First-principles data

Task: estimate the r²SCAN result for a neutral Hf vacancy (8-fold site) in Hf2Te3 (R-3) (30-atom cell).
Answer: average outward movement of the atoms coordinating the defect site 0.006 Å and maximum change in position of a host atom 0.103 Å

Q: What does r²SCAN give for a neutral Ni vacancy (V$_\text{Ni}$) in CaMgNiGe$_2$ (I-4m2, no. 119) (25-atom supercell)?
A: The average outward movement of the atoms coordinating the defect site is 0.217 Å and the maximum change in position of a host atom is 0.218 Å.

Q: What does r²SCAN give for a neutral Ni-on-Mn antisite in MnRuNiAl (F-43m) (32-atom cell)?
A: The average outward movement of the atoms coordinating the defect site is -0.028 Å and the maximum change in position of a host atom is 0.044 Å.

Q: What does r²SCAN give for a neutral Ir vacancy in Ti2IrRh9 (P4/mmm) (48-atom cell)?
A: The average outward movement of the atoms coordinating the defect site is -0.009 Å and the maximum change in position of a host atom is 0.103 Å.